HSE06 on r2SCAN geometries gives a Ga atom (bonded to 4 O; 3.83 Å from the defect) at an O vacancy holding one H (charge -1; as H on metal; the missing O was bonded to 2 In and 1 Ga; nearest metals Ga at 1.8 Å, In at 2.2 Å, Zn at 2.7 Å, Ga at 3.0 Å and In at 3.2 Å) in amorphous InGaZnO4 of low density (4.75 g/cm³) (remark: such values missed their lab check; a learned potential made the glass; it may ionize in a larger cell; metals trap two of the electrons, and in HSE06 such forms are almost never as stable as charge +1) a ⁷¹Ga QCC (C_Q) of -10.4 MHz.
DLPNO-CCSD(T)/CBS//B3LYP-D4 plus ωB97M-V/SMD solvation with no outer waters and a literature proton hydration energy predicts that [Zr(OH)$_4$(H$_2$O)$_2$](aq) + H⁺(aq) + Cl⁻(aq) = [ZrCl(OH)$_3$(H$_2$O)$_2$](aq) + H$_2$O (remark: not checked against measurements, and ωB97M-V/SMD's mean absolute error on binding constants is 8.1 log units) has a decimal logarithm of the equilibrium constant K at 25 °C of 12.9.
DFT (r2SCAN) gives a Ga atom (bonded to 4 O; 3.74 Å from the defect) at interstitial H (charge -1; as a hydroxyl; nearest metals Zn at 2.6 Å, In at 2.6 Å, In at 2.7 Å, Ga at 2.8 Å and Ga at 3.1 Å) in amorphous InGaZnO_x (In/Ga/Zn molar ratio 4/2/3) (remark: such values missed their lab check; a learned potential made the glass; it may ionize in a larger cell; metals trap two of the electrons, and in HSE06 such forms are almost never as stable as charge +1) a ⁷¹Ga QCC (C_Q) of 19.4 MHz and an EFG asymmetry parameter η of 0.71.
scalar-relativistic MP2 predicts that the thallium–bismuth neutral-atom pair in isolation (lowest electronic state found, head-on collision, vs. center-of-mass energy) (remark: not checked against measurements; lacks spin-orbit coupling, which matters here) has a minimum interatomic separation R$_{min}$ in a collision at 1 eV of 2.219 angstrom, a minimum interatomic separation R$_{min}$ in a collision at 3 eV of 2.074 angstrom, a minimum interatomic separation R$_{min}$ in a collision at 10 eV of 1.852 angstrom, a minimum interatomic separation R$_{min}$ in a collision at 30 eV of 1.614 angstrom and a minimum interatomic separation R$_{min}$ in a collision at 100 eV of 1.337 angstrom.
ωB97M-V//ωB97X-D3(BJ) gives the dissociation of gas-phase MoOBr⁺ into MoO⁺ and Br (remark: not checked against measurements; a ground state's spin is unsure) a D(0 K) of 3.40 eV.
RPBE gives a N3≡Ga• dangling bond near the Si$_3$N$_4$/Al$_{0.25}$Ga$_{0.75}$N polar-face interfaces (0.6 Å into the Al0.25Ga0.75N from interface 1, the metal face, (0001), of Al0.25Ga0.75N against Si3N4, total charge 0, reaction: Ga• + H2O → Ga-OH + H) (remark: one path at one site in one model; the bonds that change differ from those named; the products have a lower arrangement; not checked against measurements) an energy of the reaction-path end point relative to the neutral dangling bond and H$_2$O at infinite separation of 0.77 eV.
ωB97M-V/SMD//B3LYP-D4 with 12 explicit outer waters gives [Rh(OH)(H$_2$O)$_5$]2+ = [Rh(OH)$_2$(H$_2$O)$_4$]+ + H+ (aqueous) (remark: this method missed its lab check; the method's mean absolute error on like measurements is 1.6 log units) an acidity constant pK_a at 25 °C of 4.7 and a Δ$_r$G° at 25 °C of 27.0 kJ/mol.
PBE0-D3(BJ)/SMD//B3LYP-D4 predicts that the aqueous cleavage of the Si-Si bond of SiH2(OH)-SiH2PH2 (a cluster model of phosphorus-doped silicon) by water (3 additional explicit water molecules, pure water, direct pathway without an adduct) (remark: this method missed its lab check) has a G(reactant complex) − G(separated reactants) at 25 °C of 10.9 kJ/mol, a ΔG‡ relative to separated reactants at 25 °C (TS1: Si–O forming, Si–Si breaking, H transfer) of 102.6 kJ/mol, a G(intermediate) − G(separated reactants) at 25 °C (bond broken, new group on the center) of 74.0 kJ/mol, a Gibbs free energy of the second transition state (H transfer) relative to the separated reactants at 25 °C of 74.2 kJ/mol and a product-complex free energy at 25 °C, referenced to the free reactants of -69.3 kJ/mol.
DFT (r2SCAN) gives Ru on Ti's site in amorphous Ti42Si8N50 (mean over sites) (remark: not checked against measurements; a learned potential made the glass; some hops don't start from their lowest state; some hops differ from the host atom's; the electronic state varies in some hops; other atoms move most in some hops; sites were chosen for an easy hop of the host's atom) a ΔQ relative to Ti self-diffusion (ΔE$_m$ − E$_b$, vacancy mechanism, E$_b$ > 0 for attraction) of 0.18 eV.
B3LYP-D4/C-PCM predicts that the third transition state in the aqueous cleavage of the Ge-N bond of Ge(OH)3-NHGe(OH)3 (a cluster model of the oxidised surface of a nitride of Ge) by H2O2 (keeping its O-O bond) (3 further explicit waters, etchant at 1 mol/L, associative path; at this point: Ge-N breaks) has an interatomic distance r(Ge-N) for the bond to the departing group of 2.844 angstrom and an imag. freq. (abs. value) of 56 1/cm.
RPBE predicts that a 4-atom Ti cluster on the bare (001) surface of tetragonal, β-Mo$_2$N-type W$_2$N (most stable cluster geometry obtained, surface reaction not included) (remark: the same calculation in r2SCAN+rVV10 missed its lab check; rests on an intact structure that is metastable against reacting with the surface; the surface is metastable, as it has a lower form) has an energy gain per atom on clustering of isolated adatoms (positive if clustering is favorable) of 0.48 eV, a ΔE for detaching one adatom to infinite separation on the surface of 1.31 eV, a formation energy per atom relative to the bulk metal of -0.03 eV, a cohesive energy per atom of the adsorbed cluster, including its bonding to the surface, vs. free atoms (positive = bound) of 4.84 eV and a binding energy relative to separate adsorbed clusters of 2 and 2 atoms (positive if bound) of 1.48 eV.
transition-state theory on rev-vdW-DF2//r2SCAN+rVV10 gives the reaction Mo(cht)(CO)3 → C10H7MoO3* + H* (by C-H scission; Mo(cht)(CO)3 = tricarbonyl(cycloheptatriene)molybdenum) at a full inhibitor layer of acetic acid (bound by AcOH → C2H3O2* + ½ H2; 7.4 per nm²), less one molecule per cell, on pristine W(110) (in-plane cell area 1.48 nm², pressure of the gas 10 Pa) (remark: not checked against measurements; a lower path may exist; with estimated vibrations) a common logarithm of the forward reaction rate coefficient (per second, from the adsorbed state) at 250 °C of -19.3.
r2SCAN ΔSCF on r2SCAN+rVV10 geometries predicts that a C atom (in CH3; bonded to 3 H, and to 3 Ru of the surface) of reacted SiMe3F (split into C2H6FSi (on Ru) and CH3 (on Ru)) on bare Ru(0001) surface (at a coverage of 0.99/nm²) (remark: its lab check passed, but had no case like this; other products may be lower) has a C 1s core-level binding energy (CLBE, Fermi-level reference, aligned to one measured peak) of 284.54 eV.
LC-ωPBE-D3(BJ)/SMD//B3LYP-D4 predicts that the wet-etch step in which aqueous HF$_2$⁻ breaks the Si-O bond of the SiO$_2$ cluster model Si(OSiH$_3$)(OH)$_2$-OSiH$_3$ (associative pathway, 3 additional explicit waters, etchant concentration 1 mol/L) (remark: this method missed its lab check; in ωB97M-V/SMD it lies below a neighboring minimum, so is no barrier from that side; the vibrations don't confirm a saddle) has a Gibbs free energy of the second transition state (H transfer) relative to the separated reactants at 25 °C of 39.4 kJ/mol.
r2SCAN+rVV10 predicts that a surface Mo atom (bonded to 10 Mo, and to 2 C and Mo of the adsorbate; 0.1 Å above the adsorbate-free surface's top heavy atom) beside the adsorbed product of the step Mo(CO)6 → Mo(CO)5* + CO* on bare Mo(110) surface (at a coverage of 0.89/nm²) (remark: the product may have lower forms) has a smallest bond length d(Mo–Mo) of 2.60 angstrom, a longest Mo-Mo bond distance of 3.41 angstrom, a length of the shortest molybdenum–carbon bond to the adsorbate of 2.12 angstrom, a length of the longest molybdenum–carbon bond to the adsorbed species of 2.20 angstrom and a Mo–Mo_ads bond length of 2.63 angstrom.
transition-state theory on ωB97M-V//r2SCAN+rVV10 predicts that the reaction O-H* + MoO2Cl2 → O-MoO2Cl* + HCl at a full inhibitor layer of acetylacetone (enol) (bound by Hacac + OH* → C5H7O2* + H2O; 3.3 per nm²), less one molecule per cell, on amorphous HfO$_2$ with 6.7×10¹⁴ OH/cm² (in-plane cell area 1.19 nm², pressure of the gas 10 Pa) (remark: not checked against measurements; from a constrained structure, not a true saddle; one patch of a glass that a learned potential made; the products lie above the transition state; with estimated vibrations) has an Arrhenius activation energy E$_a$ with the adsorbed state as initial state, T = 400 °C of 0.56 eV, a common logarithm of the forward reaction rate coefficient (per second, from the adsorbed state) at 400 °C of 9.0 and a log10 of the reactive sticking coefficient at 400 °C of -0.1.
TASK predicts that an O vacancy with added H near the interface of amorphous HfO2 on amorphous In2O3 (0.6 Å into the amorphous In2O3 from interface 1) (remark: one site in one model; a metastable level in HSE06; the glass itself may hold the carrier; the passivant doesn't stay bonded at the defect; the same calculation in HSE06 missed its lab check) has a +2/+1 trap level above the valence band edge of amorphous In$_2$O$_3$ of 0.99 eV.
PBEsol (partly with r2SCAN force constants) + T-matrix and Boltzmann transport predicts that Al incorporated on the C sublattice in 3C-SiC (No. 216) (defect charge +3, 2S = 2, off-center Al (vacancy-interstitial-like geometry), n$_{def}$ = 1×10²⁰ cm⁻³, phonon-carrier scattering not included) (remark: the same calculation in r2SCAN missed its lab check on dopants that give free carriers; leaves out scattering by the defect's spin or reorientation; from a small supercell, whose images affect the defect strongly) has a mean phonon-defect scattering rate τ⁻¹ at 2 THz from the mass perturbation V$_M$ alone of 0.022 ns⁻¹, a mean phonon-defect scattering rate τ⁻¹ at 3 THz from the mass perturbation V$_M$ alone of 0.12 ns⁻¹, a mean phonon-defect scattering rate τ⁻¹ at 4 THz from the mass perturbation V$_M$ alone of 0.45 ns⁻¹, a mean phonon-defect scattering rate τ⁻¹ at 6 THz from the mass perturbation V$_M$ alone of 3.6 ns⁻¹, a mean phonon-defect scattering rate τ⁻¹ at 8 THz from the mass perturbation V$_M$ alone of 17 ns⁻¹ and a mean phonon-defect scattering rate τ⁻¹ at 12 THz from the mass perturbation V$_M$ alone of 9.2 ns⁻¹.
optB88-vdW//rev-vdW-DF2 gives the O-transfer step from adsorbed HCOO to the Rh(211) surface, HCOO* → HCO* + O* (remark: not checked against measurements) a surface reaction energy ΔE, each adsorbate in its own cell of 0.52 eV.
r2SCAN+rVV10 gives vacancy-compensated B-doped ZrO$_2$ (monoclinic, P21/c) with 6.25% B on cation sites and 1.56% vacancies on O sites (relaxed lattice parameters and positions (zero stress), one Zr$_{30}$B$_2$O$_{63}$ SQS, no configurational averaging) (remark: not checked against measurements) an orientationally averaged ε$_∞$ of 4.70.
HSE06 on r2SCAN geometries gives bulk Si (Fd-3m) containing In_Si defects at a site fraction of 1.56% (7.7×10²⁰ cm⁻³) (neutral dopants in a periodic supercell, undoped r2SCAN lattice parameters, without SOC) (remark: this method missed its lab check) a calculated Δ(E$_C$ − E$_V$) of the pristine host with the same density p of jellium-compensated holes of -0.007 eV, a Drude effective mass of the pure host with as many valence-band holes on a homogeneous negative background of 0.367 m0 and an unscreened plasma frequency ħω_p (undoped host, same hole density, compensating jellium) of 1.70 eV.
r2SCAN+rVV10 with HSE06 band edges predicts that an Al interstitial defect in ordered InAs$_{0.25}$P$_{0.75}$ (No. 215) (alloy with ordered site occupancies) (remark: a lower state may be missing; an unsure finite-size correction) has a (3+/2+) thermodynamic transition level above the valence band edge of 0.67 eV and a (3+/2+) thermodynamic transition level below the conduction band edge of 0.48 eV.
hybrid DFT (HSE06) predicts that polar orthorhombic (Pca21) ZrO$_2$ with Ca on 3.12% of the cation sites and compensating vacancies on 1.56% of the O sites (relaxed lattice parameters and positions (zero stress), one Zr$_{31}$CaO$_{63}$ SQS, no configurational averaging) (remark: not checked against measurements) has a calculated band gap (counting any defect levels) of 5.1 eV.
r2SCAN + T-matrix and Boltzmann transport predicts that a H interstitial defect in AlSb (No. 216) (defects of charge -1 at 1×10²⁰ cm⁻³, 300 K, single-mode relaxation time approximation, no scattering by free electrons or holes) (remark: this method missed its lab check on dopants that give free carriers; the defect's scattering is probably a little low) has a frequency up to which the spectral thermal conductivity integrates to 50% of κ$_{lat}$ of 1.1 THz and a phonon MFP Λ at κ$_{cum}$/κ$_L$ = 50% of 570 nm.
RPBE on rescaled PBEsol geometries gives Ir (132) (No. 225) (off-cut from (111), not reconstructed) (remark: not checked against measurements) a surface energy of 2.6 J/m².
rev-vdW-DF2 gives Al(N(CH3)2)2(Me-amd) adsorbed on Al-terminated RuAl(100) (Me-amd: N,N'-dimethylacetamidinate) a nearest surface Ru distance from adsorbate Al of 2.53 angstrom, a shortest adsorbate-surface Al-Al bond length of 2.64 angstrom, a nearest surface Al distance from adsorbate N of 2.03 angstrom, a r$_{max}$(Al–N), adsorbate-internal bonds of 2.00 angstrom, a r$_{max}$(C–N), adsorbate-internal bonds of 1.47 angstrom and a r(C–C) within the adsorbate of 1.51 angstrom.
ωB97X-D3(BJ) gives gaseous MoCp(CO)2(NO) a μ of 3.64 D.
scalar-relativistic ωB97M-V gives an isolated pair of neutral P and Se atoms (lowest electronic state found, relative to the separate atoms) (remark: not checked against measurements) a V(r = 0.2 Å) of 9615.4 eV, a V(r = 0.25 Å) of 5972.7 eV, a V(r = 0.3 Å) of 3868.9 eV, a V(r = 0.35 Å) of 2626.9 eV, a V(r = 0.4 Å) of 1864.5 eV and a V(r = 0.45 Å) of 1374.3 eV.
transition-state theory on optB88-vdW//r2SCAN+rVV10 gives the reaction O-H* + Ru(EtCp)2 → O-Ru(EtCp)* + EtCpH (Ru(EtCp)2 = bis(ethylcyclopentadienyl)ruthenium) at a full inhibitor layer of acetic acid (bound by AcOH + OH* → C2H3O2* + H2O; 3.4 per nm²) on amorphous WO3 with 4.1 OH per nm² (a model of tungsten's native oxide) (1.46 nm² cell, gas at 10 Pa) (remark: not checked against measurements; from a constrained structure, not a true saddle; one patch of a glass that a learned potential made; with estimated vibrations) a lg(r$_{net}$ / s⁻¹) per site, competing pathways excluded, T = 150 °C of -21.0, a lg(r$_{net}$ / s⁻¹) per site, competing pathways excluded, T = 250 °C of -17.2 and a lg(r$_{net}$ / s⁻¹) per site, competing pathways excluded, T = 350 °C of -14.6.
RPA@r2SCAN on r2SCAN+rVV10 geometries gives the wurtzite polymorph of ZnO (uniform switching path through layered-hexagonal, (0001) film, ε$_{biax}$ = 0%) (remark: not checked against measurements) a transition-state energy for polarization switching, relative to the initial polar state of 278.1 meV per formula unit.
r2SCAN-D4//PBE0-D3(BJ) gives the gas-phase reaction P(NMe2)3 → P(NMe2)2 + NMe2 (remark: not checked against measurements) a BDE at 298 K of 256.3 kJ/mol.
RPBE//rev-vdW-DF2 predicts that I/Pt(111) adlayer system with atomic I (1.29 nm² surface supercell) has a ΔE$_f$ per adsorbate at 5.4 nm^-2 vs. I2(g), mean of -0.83 eV, a ΔE$_f$ per adsorbate at 6.2 nm^-2 vs. I2(g), mean of -0.72 eV and a ΔE$_f$ per adsorbate at 7.0 nm^-2 vs. I2(g), mean of -0.65 eV.